First-principles data

BaAl2Se4 (I422) by r²SCAN → volume per atom 29.1 A^3/atom
Au4GeBi2S (I4/mmm) by PBEsol → lowest optical phonon frequency at Γ (imaginary shown as negative) -193.4 cm⁻¹
Na4Au2PBi (Amm2) by HSE06 → computed minimum direct energy gap 0.715 eV
ScTeSe (Cm) by PBEsol → bulk modulus B 62 GPa